DFT results

In the lab, B (phase not stated) at ambient pressure shows a shear modulus of 203 GPa and a Young's modulus of 400 GPa. alpha-B (R-3m) (at 10 GPa) was studied in PET-OMAD-S (machine-learned potential), where its VRH shear modulus G equals 225.4 GPa, its VRH Young's modulus equals 506.2 GPa, its elastic stiffness constant C11 equals 506.1 GPa, its elastic stiffness constant C12 equals 77.04 GPa, its elastic stiffness constant C13 equals 60.17 GPa and its elastic stiffness constant C33 equals 612.5 GPa.
Cd3MgS4 (R3m, #160) was studied in hybrid DFT (HSE06), where its calculated smallest valence-to-conduction band gap at the same k-point equals 2.444 eV.
cubic inverse perovskite Ca3GeO was studied in SevenNet-0 (machine-learned potential), where its E_form equals -1.60 eV atom⁻¹.
Within LMBJ, NbRb3SeTe3 (R3m, #160) is found to have a calculated E_gap of 1.65 eV.